Computed values

## La₂Zn₄Ge₃Si (No. 115)
DFT (r2SCAN) results
electric field gradient Vzz at La: 2.55 ×10²¹ V/m²
quadrupole asymmetry parameter for lanthanum: 0.23
unsigned quadrupole coupling constant (QCC) of La: 12.7 MHz
highest nuclear quadrupole resonance frequency of lanthanum: 2.71 MHz
electric field gradient Vzz at Si: -4.37 ×10²¹ V/m²
quadrupole asymmetry parameter for silicon: 0.00